r²SCAN+rVV10 predicts that the (021) RaB2O4 surface (space group Pnnm) has a surface energy of 0.73 J/m².
r2SCAN predicts that the (11-22) ScRhTe surface (space group P63mc) (remark: may be polar) has a surface energy of 1.13 J/m².